LaCo2Ga5 (Immm), (010) surface, 17.1 Å film / BEEF-vdW / work function: 4.2 eV
Zn3Rh4Sb (100) (I4/mmm, no. 139), film 8.6 angstroms in thickness / GGA-PBEsol / work function: 4.8 eV
InPtMg2Sr (100) (I4mm, no. 107), film 13.1 angstroms in thickness / SOGGA / work function: 3.3 eV
Pt2Zn4AlSi (P-6m2), (11-20) surface, 10.4 Å film / EV93 / work function: 4.2 eV
W2B3 (010) (Imm2, no. 44), film 12.3 angstroms in thickness / r²SCAN+SOC / work function: 5.0 eV
AuAg6Zn2, (110) film, about 11 Å thick (on the ordered crystal's own axes), with In for the outermost Ag / DFT-LDA (remark: doubtful: the cells may differ in a second way, such as a distortion that only some of them made, so their differences needn't come from the stated change) / work function: 4.4 eV
ordered CrTeBr0.5I0.5 (Pmm2, no. 25), two-dimensional crystal, 2 ML / DFT-LDA (remark: doubtful) / work function: 5.8 eV
NdTe, (001) film, about 10 Å thick, with Mn for the outermost Nd / GGA-PBEsol / work function: 4.5 eV